Calculated properties

crystal; symmetry; system; method; remark; largest shift of a host atom [Å]
θ-Al2Cu; I4/mcm; neutral nitrogen interstitial defect (N(i)), 24-atom cell; PBE; -; 0.140
In5Al2P7; R3m; neutral oxygen interstitial defect (O(i)), 42-atom cell; PBEsol; -; 0.418
rock-salt ZrN; Fm-3m; neutral B interstitial, 32-atom cell; r2SCAN; -; 1.481
MgZnO2; R-3m; neutral fluorine interstitial defect (F(i)), 28-atom cell; LDA; -; 1.509
GeSi5N8; Pm; neutral fluorine interstitial defect (F(i)), 28-atom cell; PBE; -; 0.472
Hf3ZrO8; Pmm2; neutral hydrogen interstitial defect (H(i)), 24-atom cell; PBEsol; -; 0.507
MgCdZnO3; P2_1/m; neutral fluorine interstitial defect (F(i)), 24-atom cell; r2SCAN; doubtful: the cell, or its vacuum, may be too small for this result; 0.499
epsilon-HfH2; I4/mmm; neutral hydrogen self-interstitial (H(i)), 48-atom cell; r2SCAN; -; 0.042